Simulation summary

Task: estimate the PBEsol result for K₃BAsP [Cc].
Answer: low-frequency dielectric constant 10

Q: What does PBEsol give for LuGa₂N₃ [Imm2]?
A: The low-frequency dielectric constant is 11.

Q: What does r2SCAN give for MgGa₂Se₂Te₂ [C2] ((100) plane strained biaxially by +2%)?
A: The low-frequency dielectric constant is 10.

Task: estimate the PBEsol result for CdAl₄As₄S [R3m] ((10-10) plane strained biaxially by -1%).
Answer: low-frequency dielectric constant 11

Task: estimate the PBEsol result for Cs3SeO4H [P-43m].
Answer: low-frequency dielectric constant 7

Task: estimate the PBEsol result for Cs₂SeF₄Cl₂ [I4/m].
Answer: low-frequency dielectric constant 7

Q: What does PBEsol give for InAl3P2As2 [R3m]?
A: The low-frequency dielectric constant is 12.

Task: estimate the r2SCAN result for BaSrCdAs₂ [Cmc2₁] (remark: doubtful).
Answer: low-frequency dielectric constant 17